First-principles data

- reconstructed bare monoclinic HfO₂(001) with 0.9 nm⁻² of O sites then each taken by 2 F, recoil ejection of HfF from the surface, HfF with its shared ligands kicked outward normal to the surface, its Hf bonded to 6 surface O atoms and its F atoms making 1 bonds to surface Hf, Hf 1.42 Å under the uppermost atom, 1.06 nm², 0 K: r2SCAN molecular dynamics (remark: not checked against measurements) estimated outward kinetic energy Ek retained by HfFO₂ after ejection by a recoil of 23.85 eV 0.07 eV, estimated outward kinetic energy Ek retained by HfFO₂ after ejection by a recoil of 26.75 eV 4.30 eV, estimated outward kinetic energy Ek retained by HfFO₂ after ejection by a recoil of 32.67 eV 11.42 eV